Calculated properties

Task: estimate the TASK result for Ga6Mn5 (No. 71).
Answer: electronic density of states near the Fermi level (within about 0.4 eV) 0.406 states/eV per atom, spin polarization ratio near the Fermi energy -33.59 % and largest single-site spin moment (m_max) 3.444 Bohr magnetons

Task: estimate the GGA-PBEsol result for Ni4PdPt2 (No. 12) (spin-unpolarized).
Answer: electronic density of states near the Fermi level (within about 0.4 eV) 2.045 states/eV per atom and E − E(FM start) 44.85 meV per Ni atom